Simulation summary

Crystal; Case; Method; Remark; Result
bis(1-dimethylamino-2-methyl-2-propoxo)nickel adsorbed on bare Cu(111); coverage 0.67 per nm², intact; rev-vdW-DF2; partly dissociated, with a bond stretched by over 18%; shortest bond from adsorbate Ni to surface Cu 2.42 Å
amorphous InGaZnO4 cooled from the melt at 270 K/ps; "In atom (bonded to 5 O; 3.66 Å from the defect) at an O vacancy (charge 0; the missing O was bonded to 1 In and 2 Ga; nearest metals Ga at 1.4 Å, Ga at 1.5 Å, In at 2.3 Å, In at 3.3 Å and In at 3.7 Å)"; r2SCAN; "not checked against measurements; a learned potential made the glass; includes a lasting rearrangement of the glass; with the core hole its sign may differ"; "initial-state In 1s binding-energy shift (relative to its element's mean in the defect-free film) 0.92 eV; initial-state In 1s binding-energy shift (relative to the same atom without the defect) 0.30 eV"